First-principles data

crystal & space group & case & functional & result \\
\hline
Mn$_3$Pt$_5$ & P2/m & neutral missing platinum atom (site 4 of 4), 32-site supercell & DFT (PBEsol) & DOS within ~0.4 eV of E$_F$ 0.672 states/eV per atom; spin polarization ratio near the Fermi energy -1.27 %; net μ$_{spin}$ per cell 0.214 Bohr magnetons; maximum atom-resolved spin moment 3.682 Bohr magnetons \\
CuO & P4$_2$/mmc & bismuth replacing copper, on 1 of 16 sublattice sites & DFT (PBEsol) & DOS within ~0.4 eV of E$_F$ 0.549 states/eV per atom \\
PdRh$_2$Y$_5$ & Fmmm & - & r²SCAN+rVV10 & DOS within ~0.4 eV of E$_F$ 0.799 states/eV per atom \\
Ag$_7$Au$_3$Ga & P3 & - & DFT (r2SCAN) & DOS within ~0.4 eV of E$_F$ 0.273 states/eV per atom \\
Pd$_7$Ru & Fm$\bar{3}$m & nickel replacing ruthenium, on 1 of 4 sublattice sites & hybrid DFT (HSE06) & DOS within ~0.4 eV of E$_F$ 1.100 states/eV per atom \\
Si$_6$Ta$_2$Ti & C222 & - & r²SCAN+rVV10 & DOS within ~0.4 eV of E$_F$ 0.253 states/eV per atom \\
Zr3PdZn2 & P4/mmm & neutral Zr-on-Zn antisite, 24-atom cell & DFT (r2SCAN) & DOS within ~0.4 eV of E$_F$ 0.796 states/eV per atom \\
Y2Zr2N3 & P-1 & neutral Zr-on-Y antisite, 35-atom cell & BEEF-vdW & DOS within ~0.4 eV of E$_F$ 0.386 states/eV per atom \\
ZrNbFe2As2 & Pmn21 & - & MS0 & DOS within ~0.4 eV of E$_F$ 0.624 states/eV per atom \\
Zr5Pb3 & P63/mcm & Hf substituting for Zr (8-fold site), 1 in 20 & hybrid DFT (HSE06) & DOS within ~0.4 eV of E$_F$ 0.472 states/eV per atom \\
GeSi$_3$TaW & P4mm & zirconium replacing tungsten, on 1 of 4 sublattice sites & hybrid DFT (HSE06) & DOS within ~0.4 eV of E$_F$ 0.218 states/eV per atom \\
SrPtIn & P31m & Cd substituting for In, 1 in 9 & r²SCAN+SOC & DOS within ~0.4 eV of E$_F$ 0.476 states/eV per atom \\